Computed values

MgCoPd2B [No. 123] by r2SCAN → heat of formation -0.26 eV atom⁻¹
ordered Sn0.125Si0.875C [No. 160], +1% biaxial strain in the (0001) plane by r2SCAN → unit-cell parameter a 3.171 Å, c-axis lattice parameter 61.75 Å, density ρ 3.812 g/cm3, mean NN distance 1.896 Å, min. C–1NN distance 1.841 Å, longest C–neighbour distance in the first coordination sphere 2.049 Å